* InSbSTe<sub>2</sub> (Pm, monoclinic), 2D slab, 2-layer: HSEsol calculated smallest direct gap 0.730 eV
* La<sub>4</sub>Au<sub>3</sub>Ag (Pm, monoclinic), Hf atom occupying a La lattice site (site 4 of 4), 1/16 substitution: MS-B86bl density of states within about 0.4 eV of the Fermi level 0.851 states/eV per atom
* Ga<sub>2</sub>AsBi (110) (I-42d, tetragonal), 10.6 Å thick film: hybrid DFT (HSE06) ionization potential 4.73 eV
* AuAg<sub>14</sub>Zn (Amm2, orthorhombic), neutral vacant Ag site (site 5 of 7), supercell of 32 atoms: DFT (r2SCAN) mean outward shift of the defect site's first shell of neighbours -0.031 Å, largest shift of a host atom 0.054 Å
* In<sub>4</sub>Ga<sub>3</sub>As<sub>7</sub> (Cm, monoclinic): vdW-DF-C09 calculated gap between filled and empty levels 0.024 eV
* TiRh<sub>2</sub>Sn (Immm, orthorhombic): DFT-PBEsol density of states within about 0.4 eV of the Fermi level 0.606 states/eV per atom, shear modulus (Hill average) 78.88 GPa, Young's modulus (Hill average) 209.9 GPa, Poisson's ratio (Hill average) 0.331, longitudinal speed of sound in a polycrystal 5.550 km/s, transverse speed of sound in a polycrystal 2.790 km/s
* CuAlSTe (I212121), Cd substituting for Al, 1 in 8: r2SCAN+D3(BJ) (remark: doubtful: it includes the strain energy of another functional's geometry) substitution energy 1.07 eV
* Cu<sub>3</sub>AgP<sub>4</sub>Se<sub>4</sub> (Pm, monoclinic): PET-OMat-S (machine-learned potential) volume 20.7 Å³ per atom
* SrTeO<sub>3</sub> (strontium tellurite) (P2<sub>1</sub>/c, monoclinic), P atom occupying an O lattice site (site 3 of 3), 1/24 substitution: DFT-PBEsol net spin moment of the cell 1 μB, largest spin moment on one atom 0.314 μB
* LaIrAl<sub>3</sub> (100) (I4mm, tetragonal), 4.3 Å thick film: DFT (r2SCAN) density of states within about 0.2 eV of the Fermi level 0.573 states/eV per atom
* TaW3SSe7 (Cm), neutral Se vacancy (site 2 of 7), 24-atom cell: vdW-DF-cx (remark: doubtful: the cells may differ in a second way, such as a distortion that only some of them made, so their differences needn't come from the stated change) density of states within about 0.4 eV of the Fermi level 0.161 states/eV per atom
* BiTeS (001) (C2/m, monoclinic), 22.5 Å thick film: DFT-PBEsol electron affinity 4.36 eV
* KYTe<sub>2</sub> (10-10) (R-3m, rhombohedral), 5.1 Å thick film: sX-LDA ionization potential 4.34 eV
* NdCoAsO (P4/nmm, tetragonal): PBEsol+SOC net magnetic moment 0.68 μB per atom
* MoCo3Ni4 (I4/mmm), (100) surface, 5.2 Å film: hybrid DFT (HSE06) calculated band gap 0.00 eV
* ordered W<sub>0.875</sub>Mo<sub>0.125</sub> (R-3m, rhombohedral), neutral vacant W site (site 2 of 3), supercell of 32 atoms: r2SCAN+D3(BJ)+SOC (remark: doubtful) density of states within about 0.4 eV of the Fermi level 0.405 states/eV per atom
* Y<sub>2</sub>IrSi<sub>2</sub> (100) (P4/mbm, tetragonal), 9.7 Å thick film: r2SCAN+SOC density of states within about 0.2 eV of the Fermi level 0.614 states/eV per atom
* Bi<sub>3</sub>InSe<sub>6</sub> (010) (P2<sub>1</sub>/m, monoclinic), 6.2 Å thick film: DFT (r2SCAN) ionization potential 5.71 eV
* Co5Cu (P-6m2), (11-20) surface, 6.2 Å film: DFT-PBEsol surface energy 2.79 J/m²
* Fe4PtPd2Ni3 (P4mm), (110) surface, 3.7 Å film: hybrid DFT (HSE06) net magnetic moment 1.69 μB per atom
* Sr<sub>8</sub>Ir<sub>4</sub>Co<sub>3</sub>Pt (R3m, rhombohedral): PBEsol+DMFT largest lasting moment of a d shell in the paramagnet 0.956 μB, largest instantaneous moment of a d shell 1.591 μB, mass enhancement of the quasiparticles 2.263
* hexagonal gadolinium sesquioxide (11-20) (P-3m1, trigonal), 5.6 Å thick film: hybrid DFT (HSE06) ionization potential 4.35 eV
* Ti9VSi6 (P312), neutral Ti vacancy (site 1 of 4), 32-atom cell, from the pure elements: DFT-PBEsol formation energy 2.98 eV
* PbHg3Se4 (I-42m): DFT-PBEsol formation energy -0.20 eV per atom
* LaYTa2O8 (C2): MACE-MPA-0+D3(BJ) (machine-learned potential) bulk modulus 148 GPa
* thortveitite-type scandium digermanate (C2/m, monoclinic): DD-r2SCANH calculated widest gap near the Fermi level 7.777 eV, calculated gap between filled and empty levels 7.777 eV
* Sc<sub>2</sub>IrBiO<sub>8</sub> (Cmmm, orthorhombic): BEEF-vdW (remark: not the ground state) largest spin moment on one atom 1.075 μB
* Ti<sub>4</sub>RuAlN<sub>2</sub> (P-6m2, hexagonal), Sn atom occupying a Ru lattice site, 1/4 substitution: HSE03 density of states within about 0.4 eV of the Fermi level 0.397 states/eV per atom
* Cd4ZnTe5 (I-4), (100) surface, 15.2 Å film: DFT (LDA) (remark: doubtful: it includes the strain energy of another functional's geometry) surface energy 0.60 J/m²
* ordered MgS<sub>0.25</sub>Se<sub>0.75</sub> (Pmn2<sub>1</sub>, orthorhombic), P atom occupying a S lattice site, 1/4 substitution: HISS calculated widest gap near the Fermi level 2.000 eV, calculated gap between filled and empty levels 1.940 eV, net spin moment of the cell 1 μB, largest spin moment on one atom 0.493 μB
* V<sub>6</sub>CrMo<sub>4</sub>In (Imm2, orthorhombic): hybrid DFT (HSE06) density of states within about 0.4 eV of the Fermi level 0.579 states/eV per atom, energy of mixing from V6Cr5In and V6Mo5In in the Immm structure 14.56 meV/atom
* MnSnSb2O8 (Cmmm), (010) surface, 3.4 Å film: hybrid DFT (HSE06) (remark: not the ground state) largest spin moment on one atom 3.404 μB